{"formula": "O vacancy near the amorphous SiO2/β-Ga2O3(010) interface", "case": "site with 3 Ga nearest neighbours, 0.9 Å into β-Ga2O3 from interface 1", "xc": "HISS", "remark": "one site in one model; the same calculation in HSE06 missed its lab check", "U_eff (q = +1) [eV]": -0.48}